DFT results

Crystal; Space group; Case; Theory; Computed energy gap [eV]
RuV2; I4/mmm; -; HSE06; 0.00
Ga4TaZr; P6/mmm; -; PBEsol; 0.00
CuRhMg2O6; R3; -; SCAN; 0.00
Al4Ag; R-3m; -3.6% [1-100] uniaxial strain, lateral dimensions fixed; PBEsol; 0.00
Sn2AuNi2; P3m1; -; PBEsol; 0.00
Ga7PAs4Sb2; R3m; -; HSE06; 0.26
Tl6Co5Mn; Cmmm; -; HSE06; 0.00
NbTaLu2N4O2; Pm; -; HSE06; 3.59
Al5NbTi6; Cmmm; +2.4% equibiaxial strain in (010); HSE06; 0.00
V2TaC2; Immm; -; HSE06; 0.00
SnAl2MnO6; R3; -; evGW0@r2SCAN; 3.71
Sc3La5Sb8; R-3m; -; PBEsol; 0.00